LDA run on InAl3P2As2 in P-4m2, neutral As-on-Al antisite (next to 2 As and 2 P), 32-atom cell, from the pure elements (remark: doubtful: it includes the strain energy of another functional's geometry) finished: formation energy = 2.4 eV
r2SCAN+SOC run on Ga5Mg6N in R-3c, neutral gallium vacancy (V_Ga) (10-fold site), 24-atom host supercell, chemical potentials taken from the elemental phases (remark: doubtful: it includes the strain energy of another functional's geometry) finished: formation energy = 0.6 eV
PET-OMat-S (machine-learned potential) run on Cd4Zn4Se7Te in Pm, neutral Te-on-Cd antisite (site 2 of 4), 32-atom cell, from the pure elements finished: formation energy = 2.6 eV
OFR2 run on Al6GaP3As4 in P-1, neutral arsenic vacancy (V_As) (next to 4 Al and 2 Ga), 28-atom host supercell, chemical potentials taken from the elemental phases (remark: doubtful: it includes the strain energy of another functional's geometry) finished: formation energy = 0.6 eV